DFT results

CsDySiS4 [P212121] | r2SCAN+rVV10 | shear modulus 15.3 GPa | Young's modulus 39.0 GPa | Poisson ratio 0.27 | density 4.07 g/cm³ | hydrostatic bulk modulus 28.3 GPa | universal anisotropy index 1.3 [lab value: CsDySiS4 (orthorhombic): density 4.012 g/cm³ (X-ray density)]
SrMnPF [P4/nmm] | r2SCAN | shear modulus 40.1 GPa | Young's modulus 99.2 GPa | Poisson ratio 0.24 | density 4.37 g/cm³ | hydrostatic bulk modulus 62.3 GPa | universal anisotropy index 0.22